DFT results

Si dangling bond (backed by three Si) with added OH near the interface of Al2O3 on Si(001), d = 0.9 Å into Si, interface 1: upper Si(001)/Al2O3
functional: HISS
remark: one site in one model; the site was built around H, so may be tight; a lower structure may be missing; the passivant also bonds to other atoms; not checked against measurements
passivation reaction energy (negative if exothermic) exchanging atoms with O2 molecules and H2 molecules (Fermi level at mid-gap of Si): -4.41 eV
E(products) − E(reactants) for passivation by H2O yielding 1/2 H2, with εF at silicon midgap: -1.65 eV